At the rev-vdW-DF2 level, the band of the Mo-Cl stretch of Cl bonded to Mo (one mode per cell) at the reacting site after the step O-H* + (O)2MoCl3* → (O)3MoCl2* + HCl (earlier: MoCl5 binds at O-H and loses Cl as HCl, then the grafted group loses Cl as HCl to another O-H) on SiO2 (amorphous, surface OH: 4.1 nm⁻²) (slab model with a cell area of 1.5 nm²) (remark: such values missed their lab check in r2SCAN+rVV10; one small patch, and a learned potential made the glass; the product may have lower forms; less sure, as it couples to atoms that were held) shows a harmonic frequency of 419 1/cm. At the PBEsol level, the band of the umbrella of CH3 bonded to N (mixed with the antisymmetric deformation of CH3 bonded to N; 6 modes per cell) at the reacting site after the step HfCp(NMe2)3 → Hf(C5H5)(NMe2)2* + NMe2* on clean silicon (100) surface with p(2×2) dimer buckling (slab model with a cell area of 1.2 nm²) (remark: the product may have lower forms) shows an intensity-weighted harmonic frequency ΣI_iω_i/ΣI_i of 1347 1/cm. At the r2SCAN+rVV10 level, the band of the bend of NH bonded to two Si (mixed with the torsion of NH2 bonded to Si; the lower in wavenumber of 2 such; one mode per cell) at the reacting site after the step N-H* + HfCl4 → N-HfCl3* + HCl on β-Si3N4(0001) with 6.0 NH2/nm² and 6.0 NH/nm² (slab model with a cell area of 1.5 nm²) (remark: such values missed their lab check in r2SCAN+rVV10; the product may have lower forms) shows a harmonic frequency of 693 1/cm and a harmonic frequency of the deuterated isotopologue (D replacing H) of 493 1/cm. According to rev-vdW-DF2, the band of the Mo-O stretch of O bonded to Mo (one mode per cell) at the reacting site after the step O-H* + O-MoO2Cl* → (O)2MoO2* + HCl (earlier: MoO2Cl2 binds at O-H and loses Cl as HCl) on hydroxylated m-HfO2(001) surface at a bridging OH coverage of 7.6 nm⁻² (slab model with a cell area of 1.1 nm²) (remark: such values missed their lab check in r2SCAN+rVV10; the product may have lower forms) has a harmonic frequency of 986 1/cm.